Simulation summary

r2SCAN + SOC gives SrWN3 (P1) (remark: The undoped crystal's own electrons and holes change the coefficient by 10 μV/K or more up to 10¹⁸ per cm³ at 900 K, and the second set's often at heavier doping and lower temperature too. Those values hang on the gap, and on giving electrons and holes the same relaxation time. r2SCAN usually makes a gap too narrow. HSE06 gives these bands a gap of 1.92 eV) a undoped Seebeck coefficient with scattering by density of states (600 K) of -803 μV/K and a undoped Seebeck coefficient with scattering by density of states (900 K) of -632 μV/K.